Computed values

tetragonal Fe4Rh3Ir9 (#111), (101) slab
functional: r2SCAN
surface energy: 2.3 J/m²

tetragonal lutetium digermanate (Lu2Ge2O7) (#92), (001) slab
functional: r2SCAN
surface energy: 1.2 J/m²

hexagonal ordered Hf0.125Ti0.875 (#187), (30-31) slab
functional: r2SCAN
surface energy: 2.1 J/m²

monoclinic BiRuO4 (#5), (100) slab
functional: r2SCAN+rVV10
remark: perhaps lowered by a distortion
surface energy: 0.9 J/m²

orthorhombic NaTcO(AsO4) (#62), (011) slab
functional: r2SCAN
remark: may be polar
surface energy: 0.6 J/m²

VPd2 (Immm), (051) surface
functional: r2SCAN
surface energy: 1.9 J/m²

rhombohedral AIS (AgInS2) (#166), (10-17) slab
functional: r2SCAN
remark: perhaps lowered by a distortion
surface energy: 0.4 J/m²

hexagonal HfNbMn3Ge (#186), (11-22) slab
functional: r2SCAN
surface energy: 1.9 J/m²

trigonal ZrMn2Pd3 (#164), (10-10) slab
functional: r2SCAN
surface energy: 1.7 J/m²

hexagonal Nb2Mn3Be (#194), (10-11) slab
functional: r2SCAN
surface energy: 2.4 J/m²

TiMnRu2 (Fm-3m), (331) surface
functional: r2SCAN
surface energy: 2.7 J/m²

rhombohedral BC3N (#160), (0001) slab, another cut
functional: r2SCAN
surface energy: 0.1 J/m²

YAlB4 (Pbam), (001) surface
functional: r2SCAN
surface energy: 1.9 J/m²

tetragonal dicobalt boride (Co2B) (#140), (321) slab
functional: r2SCAN
surface energy: 2.8 J/m²

tetragonal AgCuFe2Te4 (#82), (100) slab
functional: r2SCAN+rVV10
surface energy: 0.5 J/m²

ZrTaCo2 (P21/m), (10-2) surface, no spin
functional: PBEsol
surface energy: 2.3 J/m²

orthorhombic Mo4CP2 (#55), (111) slab
functional: r2SCAN
surface energy: 1.7 J/m²

orthorhombic ordered Cd0.5Zn0.5S (#31), (010) slab
functional: r2SCAN
surface energy: 0.5 J/m²

Sc2Fe (P-1), (01-2) surface
functional: r2SCAN
surface energy: 1.4 J/m²

tetragonal Zr3Ti2Fe2Pd4Sn5 (#137), (101) slab
functional: r2SCAN
surface energy: 1.7 J/m²

monoclinic Fe3CrC2O4F12 (#8), (112) slab
functional: r2SCAN+rVV10
remark: may be polar
surface energy: 0.7 J/m²

FeNi2Ge2 (Cm), (110) surface
functional: r2SCAN
surface energy: 1.4 J/m²

rhombohedral NaFe4In2SbO12 (#146), (10-14) slab
functional: r2SCAN+U
surface energy: 1.3 J/m²

monoclinic Y2CrZrO6 (#14), (112) slab
functional: r2SCAN
surface energy: 1.1 J/m²